amorphous Al₂O₃ surface with an OH density of 7.2 nm⁻², MoCl5 adsorbed on a full inhibitor layer of methanesulfonic acid (bound by MeSO3H + OH* → CH3SO3* + H2O; 3.6 per nm²), less one molecule per cell,, 1.11 nm² supercell, gas pressure 10 Pa by transition-state theory on r2SCAN+rVV10 (remark: not checked against measurements; one patch of a glass that a learned potential made; the adsorbed precursor has a lower state, perhaps behind a barrier; the slab has a lower form; with estimated vibrations) → lg θ_eq for molecular adsorption at 400 °C, with no reactions considered -4.9
methylated amorphous SiO2 (a model of SiOCH), with 2.8 Si-CH3 and 1.4 OH per nm², carrying the product of O-H* + Ru(cymene)(chd) → O-Ru(cymene)(chd·H)*, H2 adsorbed, 1.45 nm² supercell, gas pressure 10 Pa by transition-state theory on optB88-vdW//r2SCAN+rVV10 (remark: not checked against measurements; one patch of a glass that a learned potential made; the slab may have a lower form) → lg θ_eq for molecular adsorption at 250 °C, with no reactions considered -7.5
clean TiN(100), TiCl4 adsorbed on a full inhibitor layer of aniline (bound by aniline → C6H6N* + ½ H2; 4.5 per nm²), less one molecule per cell,, 1.78 nm² supercell, gas pressure 10 Pa by transition-state theory on r2SCAN+rVV10 (remark: not checked against measurements; with estimated vibrations) → lg θ_eq for molecular adsorption at 250 °C, with no reactions considered 0.0
clean molybdenum (110) surface, MoOF4 adsorbed on a full inhibitor layer of acetylacetone (enol) (bound by Hacac → C5H7O2* + ½ H2; 3.3 per nm²), 1.54 nm² supercell, gas pressure 10 Pa by transition-state theory on optB88-vdW//r2SCAN+rVV10 (remark: not checked against measurements; each molecule is taken to wait as the bound ion; the adsorbed precursor is ionized, so this holds only at about one per cell; with estimated vibrations) → lg θ_eq for molecular adsorption at 400 °C, with no reactions considered -3.3